Simulation summary

Ba2Ca2SbBiS (I4mm) was studied in SevenNet-0 (machine-learned potential), where its atomic volume equals 36.4 Å^3/atom.
Within PBEsol+D3(BJ), Cs3KNa4Se2Te2 (I4mm) (remark: doubtful: it includes the strain energy of another functional's geometry) is found to have an energy of mixing ΔE_mix (reference states: K2Na2SeTe and Cs2Na2SeTe, both in space group P4mm) of 5.009 meV/atom.
A K substitutional on Ca (K_Ca) in CaAgAsO4 (I-4) (1/4 substitution) was studied in DFT (r2SCAN), where its calculated largest gap near EF equals 1.875 eV and its calculated HOMO-LUMO energy gap ΔEHL equals 0.198 eV.
A Cd substitutional on Zn (Cd_Zn) (11-fold site) in Ir2AuZn4 (Cmmm) (1/16 substitution) was studied in HSE12, where its electronic DOS in a window of about ±0.4 eV centered on the Fermi energy equals 0.206 states/eV per atom.
Within HSE12s, a (100)-oriented surface of Ti3Al (I4/mmm) (7.9 Å slab) (remark: doubtful: it includes the strain energy of another functional's geometry) is found to have a specific surface energy of 2.03 J m⁻².
Within AM05, a Ge substitutional on Se (Ge_Se) in B4 MgSe (1/24 substitution) (remark: doubtful: it includes the strain energy of another functional's geometry) is found to have a substitution energy of 4.88 eV.
A (11-20)-oriented surface of LaAgSeTe (R-3m) (11.8 Å slab) was studied in r²SCAN+rVV10, where its E_vac − E_CBM equals 2.88 eV.
A (101)-oriented surface of Rh2AgZn3 (P4/mmm) (11.5 Å slab) was studied in DFT-PBEsol, where its specific surface energy equals 1.93 J m⁻².
The (100) surface of USiSe (I4/mmm) (3.9 Å film) was studied in DFT (r2SCAN) (remark: doubtful: it includes the strain energy of another functional's geometry), where its specific surface energy equals 0.85 J m⁻².
Fe5Ga (C2/m) was studied in r²SCAN+SOC, where its electronic DOS in a window of about ±0.2 eV centered on the Fermi energy equals 0.478 states/eV per atom, its maximum local spin moment equals 2.673 μB and its maximum magnitude of the site-projected orbital moment equals 0.044 μB.
A (001)-oriented surface of KAsF6 (C2/m) (16.8 Å slab) was studied in DFT-PBEsol, where its E_vac − E_CBM equals 4.18 eV.
A (100)-oriented surface of CoNiInSb (P2_1) (9.7 Å slab) was studied in HSE12s (remark: doubtful: it includes the strain energy of another functional's geometry), where its specific surface energy equals 0.67 J m⁻².
A (001)-oriented surface of Ta6WC7 (C2/m) (13.9 Å slab) was studied in hybrid DFT (HSE06), where its work function equals 3.89 eV.
TiNb2Si6 (C222) was studied in SG4, where its electronic DOS in a window of about ±0.4 eV centered on the Fermi energy equals 0.287 states/eV per atom.
Within hybrid DFT (HSE06), a (110)-oriented surface of Mn2FeGe (F-43m) (4.0 Å slab) is found to have an electronic DOS in a window of about ±0.2 eV centered on the Fermi energy of 0.366 states/eV per atom, a near-EF spin polarization of -29.15 % and a maximum local spin moment of 4.264 μB.
Ba3SrSn2O8 (Amm2) was studied in DFT-PBEsol, where its energy of mixing ΔE_mix (reference states: Ba2SnO4 and Sr2SnO4, both in space group I4/mmm) equals 6.459 meV/atom.
Cu substituting for Co in UCo2Ge2 (I4/mmm) (1 in 10) was studied in DFT-PBEsol (remark: doubtful), where its substitution energy equals 0.59 eV.
Within DFT (r2SCAN), Mo substituting for Au in β-Ti3Au (Pm-3n) (12.5% Mo) is found to have an electronic DOS in a window of about ±0.4 eV centered on the Fermi energy of 1.145 states/eV per atom.
AuAs2F12 (P-1) was studied in DFT-PBEsol, where its electronic DOS in a window of about ±0.4 eV centered on the Fermi energy equals 0.180 states/eV per atom.
LaNi2SnP (P4/nmm) was studied in hybrid DFT (HSE06), where its calculated VBM–CBM gap equals 0.00 eV.
Within DFT (r2SCAN), MoRu2Ni2 (Fmm2) is found to have a calculated VBM–CBM gap of 0.00 eV.
A (110)-oriented surface of Mn3Au4 (I4/mmm) (7.0 Å slab) was studied in GAM (remark: not the ground state), where its work function equals 4.40 eV.
A (100)-oriented surface of TiSiC2 (P-4m2) (11.1 Å slab) was studied in DFT-PBEsol, where its E_vac − E_CBM equals 4.00 eV.
In2AlAs3 (C2) was studied in DFT-PBEsol, where its heat of formation equals -0.27 eV atom⁻¹.
A (110)-oriented surface of FeZn (P4/mmm) (10.7 Å slab) was studied in hybrid DFT (HSE06), where its electronic DOS in a window of about ±0.2 eV centered on the Fermi energy equals 0.317 states/eV per atom and its maximum local spin moment equals 3.135 μB.
A (100)-oriented surface of AuCu5 (Cmmm) (5.5 Å slab) was studied in hybrid DFT (HSE06), where its electronic DOS in a window of about ±0.2 eV centered on the Fermi energy equals 0.303 states/eV per atom.
Within M11-L, Mg substituting for Ir in NbIr3 (Pm-3m) (8.33% Mg) is found to have an electronic DOS in a window of about ±0.4 eV centered on the Fermi energy of 0.371 states/eV per atom.
A Cd substitutional on Pt (Cd_Pt) in PtIn2 (Fm-3m) (1/8 substitution) was studied in DFT-PBEsol, where its substitution energy equals 1.71 eV.
Within SOGGA, a (10-10)-oriented surface of ScAuIn (P6_3/mmc) (8.3 Å slab) is found to have a work function of 3.23 eV.
Within DFT (LDA), neutral antisite Te on the Zr sublattice (Te_Zr) in ZrPdTe4 (P-3m1) (supercell size: 24 atoms, reference: pure elements) (remark: doubtful: it includes the strain energy of another functional's geometry) is found to have an E_f of 3.39 eV.
A (10-11)-oriented surface of Sr6Rh2Ag (P-31m) (9.5 Å slab) was studied in r²SCAN+SOC (remark: doubtful: it includes the strain energy of another functional's geometry), where its specific surface energy equals 0.48 J m⁻².
Within SevenNet-l3i5 (machine-learned potential), a neutral Al vacancy (site 2 of 3) in Ga3Al4BN8 (Cm) (32-atom cell, from the pure elements) is found to have an E_f of 8.37 eV.